Within r2SCAN on r2SCAN+rVV10 geometries, adsorbed atomic S on amorphous SiO2 with 4.1 OH groups/nm² (coverage 0.69 per nm²) (remark: one small patch, and a learned potential made the glass; the surface is metastable, as it has a lower form; a bond of the surface opens) is found to have a vacuum-level shift upon adsorption (vs. the adsorbate-free surface) of -0.02 eV. Fe diffusion by exchange with a vacancy in Cu in Fm-3m (on Cu's site, paired with a vacancy of Cu) was studied in r2SCAN (remark: this method missed its lab check on differences between solutes), where its activation energy of diffusion with equilibrium vacancies equals 1.93 eV and its activation energy of diffusion at a fixed vacancy concentration equals 0.77 eV. A Zn atom (bonded to 4 O at 1.94 to 1.99 Å) in amorphous In-Ga-Zn-O (In:Ga:Zn = 5:1:6) (defect-free, quenched sample 2) was studied in LAK on r2SCAN geometries (remark: such values missed their lab check; a learned potential made the glass), where its QCC C_Q for Zn-67 equals 17.6 MHz. The reaction SiH2Cl2(g) → SiHCl2* + H* (dissociative adsorption) at facing atoms of two dimer rows (bare Si and bare Si) on adsorbate-free Si(001)-(2×1) (2.36 nm² cell) was studied in HSE06-D3(BJ)//r2SCAN+rVV10 (remark: not checked against measurements), where its adsorption energy prior to reaction, negative for binding equals -0.62 eV. the dissociation of IF5 into IF4 and F in the gas phase was studied in ωB97M-V//ωB97X-D3(BJ) (remark: not checked against measurements), where its BDE(0 K) equals 3.75 eV. the gas-phase dissociative electron attachment e⁻ + SiEt3 → SiEt2 + C2H5⁻ was studied in B2GP-PLYP-D3(BJ)//ωB97X-D3(BJ) (remark: not checked against measurements), where its thermodynamic threshold energy at 0 K equals 2.86 eV. The reaction RuCp2 → C10H9Ru* + H* (by C-H scission; RuCp2 = bis(cyclopentadienyl)ruthenium) on bare Pt(111) surface (1.07 nm² cell, gas at 10 Pa) was studied in transition-state theory on rev-vdW-DF2//r2SCAN+rVV10 (remark: this method missed its lab check on sticking probabilities; a higher saddle may lie on the way; crowded by its periodic images; its electronic state is in doubt; the adsorbed molecule has a nearly broken bond; with estimated vibrations), where its Ea(from adsorbed state, 250 °C) in the Arrhenius rate law equals 0.85 eV and its log10 of the forward rate constant from the adsorbed state (s⁻¹) at 250 °C equals 5.5. A Zn atom (neighbours O at 1.92, 1.93, 2.06 and 2.18 Å; nearest metal Zn at 2.86 Å; 2.28 Å from the defect) at an O vacancy (charge +2; the missing O was bonded to 1 In, 1 Ga and 2 Zn; nearest metals Zn at 2.1 Å, In at 2.2 Å, Zn at 2.3 Å, Ga at 2.6 Å and Ga at 3.6 Å) in a-InGaZnO4 (cooling rate 3 K/ps) was studied in LAK on r2SCAN geometries (remark: such values missed their lab check; a learned potential made the glass; includes a lasting rearrangement of the glass; the sign means little, as η is near 1), where its QCC C_Q for Zn-67 equals -20.0 MHz and its η (EFG) equals 0.92. a slab model of the monoclinic Hf0.5Zr0.5O2 (-101) surface (P21/c, free-standing, 8 cation layers) (Hf and Zr in alternate planes, in-plane lattice relaxed, with areas as cut, bare) was studied in r2SCAN+rVV10 (remark: not checked against measurements; the k-mesh can miss a band edge), where its electron affinity (EA) based on the bulk conduction band edge, averaged over the top and bottom surfaces equals 2.58 eV. the transition state of the gas-phase silylation Rh(C2H4)2(acac) + SiH4 → Rh(C2H4)2(SiH3) + Hacac (singlet path, step 1 of 2; Hacac: acetylacetone (enol), acac: acetylacetonate) was studied in ωB97X-D3(BJ), where its d(Rh–O) for the bond broken by the reaction equals 2.03 Å, its Mayer bond index of the Rh-O bond that the reaction cleaves equals 0.77, its d(H–Si) for the bond broken by the reaction equals 1.60 Å, its Mayer bond index of the H-Si bond that the reaction cleaves equals 0.60, its Rh–Si distance (bond formed in the reaction) equals 2.52 Å and its Mayer bond order of the Rh–Si bond formed in the reaction equals 0.51. an α-In2Se3 homobilayer (both tetrahedrally coordinated sides at the outer surfaces) switching from AbBcA BaCcB to AbBcA CbAaC by interlayer sliding (under a vertical pressure of 4 GPa, sites lettered from the bottom, anions in capitals) was studied in rev-vdW-DF2 (remark: not checked against measurements; a layer's own planes slip at some shifts, so it may keep its form only by symmetry), where its in-plane lattice constant held at the single-layer value equals 4.057 Å, its change in the electrostatic potential rise from the vacuum below to the vacuum above equals -126.6 mV and its switchable 2D sheet polarization (half the size of the change in dipole per area normal to the plane) equals 0.560 pC/m. Within HSE06 on r2SCAN geometries, a Ga atom (neighbours O at 1.79, 1.83 and 1.85 Å; H at 1.70 Å; nearest metal Ga at 3.00 Å; 1.7 Å from the defect) at an O vacancy holding one H (charge 0; as H on metal; the missing O was bonded to 2 Ga and 1 Zn; nearest metals Ga at 1.6 Å, Ga at 1.9 Å, Zn at 2.5 Å, Zn at 3.0 Å and Zn at 3.3 Å) in a-GaZnO (Ga:Zn = 1:1) (remark: a learned potential made the glass; this form is never the stable one in HSE06) is found to have a local s spin magnetization inside the PAW sphere of 0.011 electrons, an atomic p spin population (PAW sphere) of 0.027 electrons and a nd↑ − nd↓ in the atom's PAW sphere of 0.007 electrons.